First-principles data

Crystal; Space group; System; Theory; Remark; Result
MgZnHfSnO6; R3; -1.2% uniaxial strain along [0001]; r²SCAN; -; "cell parameter a 5.264 Å; lattice parameter c 14.06 Å; mass density 7.131 g/cm^3; average nearest-neighbor distance 2.014 Å; minimum first-shell coordination distance d_min of Mg 2.024 Å; d_max from Mg to its first coordination shell 2.178 Å"
MnV; Pm-3m, cubic; -; CHGNet 0.3.0 (machine-learned potential); -; incompressibility 193 GPa
TaSbO5; Cmcm, orthorhombic; -; SevenNet-0 (machine-learned potential); -; volume 19.0 A^3/atom
MnFeNi6; Fm-3m; -1.5% biaxial strain in the (001) plane; MACE-MPA-0 (machine-learned potential); -; "strain energy 5.113 meV/atom; average in-plane stress (tensile positive) -5.014 GPa"
Ti2SiGe; Pmmm, orthorhombic; ε_biax = +1.5% in the (001) plane; GGA-PBE; -; "D(E) averaged from about 0.2 eV below to about 0.2 eV above E_F 0.600 states/eV per atom; mean Fermi speed 3.808 10⁵ m/s; strain energy 4.193 meV/atom; average in-plane stress (tensile positive) 2.510 GPa"
BaBiO2Br; I4mm; -; HSE06@PBE; -; computed electronic band gap 2.90 eV
Li2AsPS6; Cm, monoclinic; ε_biax = +3% in the (100) plane; HSE06@PBE; -; computed direct band gap 2.882 eV
SrCeCuO4; I4mm; -; SevenNet-l3i5 (machine-learned potential); without LO-TO splitting; maximum zone-center phonon frequency (no LO-TO splitting) 632 1/cm